First-principles data

am-InGaZnO₄, O atom (neighbours In at 2.13 Å (which has 5 O), Ga at 2.17 Å (5 O), In at 2.21 Å (5 O), In at 2.25 Å (6 O); 2.35 Å from the defect) at an O vacancy (charge +2; the missing O was bonded to 3 In and 1 Zn; nearest metals In at 2.2 Å, In at 2.4 Å, Zn at 2.5 Å, In at 2.5 Å and Zn at 3.1 Å), broadened by 1 eV, energy scale aligned to the experimental peak of ZnO
functional: LAK with a full core hole on r2SCAN geometries
remark: not checked against measurements; a learned potential made the glass
peak cross-section of the O K-edge absorption (1st of 2 peaks): 0.99 Mb
peak cross-section of the O K-edge absorption (2nd of 2 peaks): 0.74 Mb